* surface-bound Al(N(CH₃)₂)2(Me-amd) on IrAl(110) terminated by both aluminum and iridium atoms, Me-amd: N,N'-dimethylacetamidinate: detailed balance with unit sticking on r²SCAN+rVV10//rev-vdW-DF2 (remark: the same calculation in rev-vdW-DF2 missed its lab check on binding energies) log10 of the desorption rate constant in s⁻¹ at 200 °C -8.7, log10 of the desorption rate constant in s⁻¹ at 300 °C -3.0, log10 of the desorption rate constant in s⁻¹ at 400 °C 0.9
* MoO₂Br(ads) on β-Mo₂N(001) (Mo/N-term.): detailed balance with unit sticking on rev-vdW-DF2 (remark: this method missed its lab check on binding energies) log10 of the desorption rate constant in s⁻¹ at 200 °C -38.2, log10 of the desorption rate constant in s⁻¹ at 300 °C -28.2, log10 of the desorption rate constant in s⁻¹ at 400 °C -21.3
* SiH₃F on the mixed nickel/silicon-terminated NiSi (111) surface: detailed balance with unit sticking on optB88-vdW//rev-vdW-DF2 (remark: the same calculation in rev-vdW-DF2 missed its lab check on binding energies) log10 of the desorption rate constant in s⁻¹ at 200 °C 11.7, log10 of the desorption rate constant in s⁻¹ at 300 °C 12.1, log10 of the desorption rate constant in s⁻¹ at 400 °C 12.4
* CH3 adsorbed on Al/Co-terminated CoAl(110): detailed balance with unit sticking on r²SCAN+rVV10//rev-vdW-DF2 (remark: the same calculation in rev-vdW-DF2 missed its lab check on binding energies; the slab's lower magnetic state isn't used) log10 of the desorption rate constant in s⁻¹ at 200 °C -7.3, log10 of the desorption rate constant in s⁻¹ at 300 °C -3.2, log10 of the desorption rate constant in s⁻¹ at 400 °C -0.3
* CH2CHCCH adsorbed on Al-terminated Al3Ta(110): detailed balance with unit sticking on optB88-vdW//rev-vdW-DF2 (remark: the same calculation in rev-vdW-DF2 missed its lab check on binding energies) log10 of the desorption rate constant in s⁻¹ at 200 °C -2.9, log10 of the desorption rate constant in s⁻¹ at 300 °C 0.9, log10 of the desorption rate constant in s⁻¹ at 400 °C 3.7
* adsorbed CH₃CH₂CH₃ on Mo(111): detailed balance with unit sticking on optB88-vdW//rev-vdW-DF2 (remark: the same calculation in rev-vdW-DF2 missed its lab check on binding energies) log10 of the desorption rate constant in s⁻¹ at 200 °C 11.0, log10 of the desorption rate constant in s⁻¹ at 300 °C 11.7, log10 of the desorption rate constant in s⁻¹ at 400 °C 12.2
* atomic F adsorbed on Si/Ti-terminated C54-TiSi2(131) (axes a < b < c): detailed balance with unit sticking on r²SCAN+rVV10//rev-vdW-DF2 (remark: the same calculation in rev-vdW-DF2 missed its lab check on binding energies) log10 of the desorption rate constant in s⁻¹ at 200 °C -46.3, log10 of the desorption rate constant in s⁻¹ at 300 °C -35.7, log10 of the desorption rate constant in s⁻¹ at 400 °C -28.3
* SiO adsorbed on Al/Sc-terminated Al3Sc(111): detailed balance with unit sticking on r²SCAN+rVV10//rev-vdW-DF2 (remark: the same calculation in rev-vdW-DF2 missed its lab check on binding energies) log10 of the desorption rate constant in s⁻¹ at 200 °C -14.8, log10 of the desorption rate constant in s⁻¹ at 300 °C -9.5, log10 of the desorption rate constant in s⁻¹ at 400 °C -5.7